Calculated properties

formula  space group  case  functional  average outward relaxation of the first-neighbor shell around the defect [Å]  largest displacement magnitude among host-lattice atoms [Å]
ScHf5N6 (scandium hafnium nitride)  C2/m  neutral Sc antisite on the Hf site (Sc_Hf) (site 1 of 3), 36-atom cell  DFT-r2SCAN  0.005  0.020